Crystal	Space group	System	Theory	Remark	Result
(O₂)_i in amorphous In–Ga–Zn–O (In:Ga:Zn = 1:2:1)	-	at a site beside a void where it rests at charge 0 as a triplet O2 molecule, with O bonded to no metal, and O bonded to no metal	HSE06 (relaxed in HSE06)	a learned potential made the glass; not checked against measurements, and a related check on crystals missed; one site in one model	transition level below conduction band (0/-2) 0.42 eV; transition level below conduction band (0/-1) 0.59 eV; transition level below conduction band (-1/-2) 0.25 eV
IGZO (ZnInGaO₄)	R3m, No. 160	Co incorporated on the Ga sublattice	r2SCAN	-	Bader charge of the Co atom (defect charge +2) 1.76 e; Bader charge of the Co atom (defect charge +1) 1.70 e; Bader charge of the Co atom (defect charge -1) 1.35 e
hydroxylated monoclinic ZrO2(-111), with 4.5 bridging OH per nm²	-	reaction SiMe2(NMe2)2 → SiMe2(NMe2)* + NMe2* (SiMe2(NMe2)2 = bis(dimethylamino)dimethylsilane), 1.33 nm² cell	optB88-vdW//r²SCAN+rVV10	r2SCAN+rVV10 missed its lab check on barriers; a lower path may exist	transition-state energy (relative to the separated reactants) 0.13 eV
gas-phase dissociative ionization e⁻ + SiCl2(NEt2) → SiCl(NEt2) + Cl⁺ + 2 e⁻	-	-	PBE0-D3(BJ)//ωB97X-D3(BJ)	not checked against measurements	thermochemical threshold energy at 0 K 15.82 eV
carborundum (SiC)	P6₃mc, No. 186	single Shockley fault with Zhdanov notation (4,2) on (0001), 6H polytype, Zhdanov numbers counted towards the Si face, under 3% compressive strain along the plane's normal, counting the work against that constant stress	PBEsol on r²SCAN geometries	-	step in an electron's potential energy across the fault (going towards the cation face) 0.001 eV
polar orthorhombic (Pca21) HfO2 with Sc on 6.25% of the cation sites and compensating vacancies on 1.56% of the O sites	-	(001) film at +1% biaxial strain, one quasi-random Hf30Sc2O63 cell	r²SCAN+rVV10	-	volume per cation site 33.60 Å³; mean polar displacement of the anions from their fluorite sites 0.265 Å; mean in-plane stress (positive if tensile) 4.6 GPa
AlO adsorbed on the Ru (0001) facet	-	-	rev-vdW-DF2	this method missed its lab check	formation energy (against Al(s), H2O(g) and H2(g)) -1.29 eV
TaCl₂* + NH* formation from Ta(NH)Cl₂* on the (101̄1) plane of ε-TaN with a terminating N layer	-	-	rev-vdW-DF2	this method missed its lab check; the saddle has no imaginary mode on a rigid slab; the barrier may be far too high, as the path may not begin at the reactant's lowest pose	activation barrier from the adsorbed reactant 0.93 eV